Simulation summary

r²SCAN+rVV10 predicts that the reaction Hf-O + NH3 → Hf-NH2 + H-O of one molecule with one Hf-O bond in glassy HfAl$_2$O$_5$ (at one 3.89 Å bond picked for a low transition state, with the attacked Hf bonded to 6 O, and the leaving O to 1 Al and 2 Hf at angles of 64°, 67° and 134° to the bond, in the product) (remark: a learned potential made the glass; other bonds change too; the attacked bond doesn't fully break) has a Bader charge of the attacked Hf of 2.62 e, a Bader charge of the leaving O of -1.43 e, a Bader charge of the molecule's N of -1.45 e and a Bader charge of the transferred H of 0.62 e. r²SCAN+rVV10 predicts that the reaction Hf-O + HF → Hf-F + H-O of one molecule with one Hf-O bond in glassy La$_2$Hf$_2$O$_7$ (at one 2.03 Å bond picked for a low transition state, with the attacked Hf bonded to 6 O, and the leaving O to 1 Hf and 3 La at angles of 87°, 95° and 96° to the bond, in the product) (remark: a learned potential made the glass; other bonds change too; the molecule falls apart with no barrier; the attacked bond doesn't fully break) has a Bader charge of the attacked Hf of 2.62 e, a Bader charge of the leaving O of -1.32 e, a Bader charge of the molecule's F of -0.82 e and a Bader charge of the transferred H of 0.59 e. r²SCAN+rVV10 predicts that the reaction Hf-O + CH3OH → Hf-OCH3 + H-O of one molecule with one Hf-O bond in amorphous HfSiO4 (at one 1.98 Å bond picked for a low transition state, with the attacked Hf bonded to 6 O, and the leaving O to 1 Si and 1 Hf at an angle of 142° to the bond, before the molecule comes) (remark: a learned potential made the glass) has a Bader charge of the attacked Hf of 2.65 e and a Bader charge of the leaving O of -1.46 e.